r²SCAN predicts that Ca5YGe3 in Pnma has a density of 3.37 g/cm³, an energy above competing phases of 51 meV/atom, a cohesive energy of 3.60 eV/atom and a states at Fermi level of 0.26 per eV per atom. r²SCAN predicts that Nd3Sc2Ga3O12 in Ia-3d has a density of 5.95 g/cm³ and an energy above competing phases of -38 meV/atom. r²SCAN+D4 gives a (0001)-oriented Bi17Se4 surface in R-3m a surface energy of 0.21 J/m². the study of adsorption in HSE06+D4 (starting from r²SCAN's structures) predicts that a (130)-oriented Mg2ZnO3 surface in Immm has an adsorption energy of H by HSE06+D4 of 1.37 eV. r²SCAN predicts that a (100)-oriented Nb5Pd4Au6 surface in P42/n has a surface energy of 1.73 J/m². r²SCAN gives HfTi2Nb2C4As in P63/mmc a density of 7.91 g/cm³, an energy above competing phases of 2 meV/atom, a cohesive energy of 7.11 eV/atom and a states at Fermi level of 0.39 per eV per atom. r²SCAN predicts that Ba4Ag3Si20 in P-43n has an energy of formation of -0.15 eV per atom. r²SCAN predicts that ZnTeO4 in P21/c has a density of 6.32 g/cm³, an energy above competing phases of -27 meV/atom and a cohesive energy of 3.77 eV/atom. r²SCAN gives the (112) surface of PrNi2Sb2 in P4/nmm (no spin) a work function of 4.09 eV. r²SCAN+rVV10 predicts that Al4O2(BO4)(BO3) in Cmc21 has a net moment of 0.00 μB per atom. r²SCAN+rVV10 predicts that NdSbTe in P4/nmm has a mean surface energy of the equilibrium shape of 0.65 J/m², a share of the equilibrium shape on its main form of face of 48 %, a flatness of the equilibrium shape of 1.43, an elongation of the equilibrium shape of 1, a sphericity of the equilibrium shape of 0.89 and a formation energy of a 5 nm particle of -1.243 eV per atom. r²SCAN+rVV10 gives BaSrCuH4F in Ama2 a net moment of 0.00 μB per atom.